Calculated properties

At the r2SCAN ΔSCF on r2SCAN+rVV10 geometries level, a C atom (bonded to 3 H and N; one of 4 alike) of intact adsorbed Zr(NEtMe)4 on Si(100)-p(2×2) (clean, buckled dimers) (adsorbed at a surface density of 0.42 × 10¹⁴ per cm²) (remark: its lab check passed, but had no case like this; partly dissociated, with a bond stretched by over 18%) shows a C 1s BE (vs. E_vac of the adsorbate-free surface, one-point calibration to experiment) of 290.89 eV.
At the r2SCAN ΔSCF on r2SCAN+rVV10 geometries level, a C atom (bonded to 3 H and C; one of 3 alike) of intact adsorbed tBuOH on pristine Cu(111) (adsorbed at a surface density of 1.14 × 10¹⁴ per cm²) (remark: its lab check passed, but had no case like this; the hole is probably overscreened in this small cell) shows a C 1s core-level binding energy (CLBE, Fermi-level reference, aligned to one measured peak) of 284.89 eV.
According to HSE06 ΔSCF on r2SCAN+rVV10 geometries, a C atom (in C13H17O4Zr; bonded to 3 H and O) of the adsorbed product of the step O-Zr(MeCp)2(OMe)* + O3 → O-Zr(MeCp)(OMe)(MeCpO3)* (earlier: Zr(MeCp)2Me(OMe) binds at O-H and loses Me as CH4) on (101) face of alpha-cristobalite SiO2 carrying 4.9 hydroxyls per square nanometre as single silanols (adsorbed at a surface density of 0.61 × 10¹⁴ per cm²) (remark: its lab check passed, but had no case like this; the product may have lower forms) has a C 1s BE (vs. E_vac of the adsorbate-free surface, one-point calibration to experiment) of 292.39 eV.
According to HSE06 ΔSCF on r2SCAN+rVV10 geometries, a C atom (bonded to H, 2 C and Pt; one of 3 alike) of intact adsorbed Pt(MeCp)Me3 on Al2O3 (amorphous, 7.2 surface F per nm²) (adsorbed at a surface density of 0.90 × 10¹⁴ per cm²) (remark: its lab check passed, but had no case like this; one small patch, and a learned potential made the glass; the surface is metastable, as it has a lower form) has a C 1s BE (vs. E_vac of the adsorbate-free surface, one-point calibration to experiment) of 290.93 eV.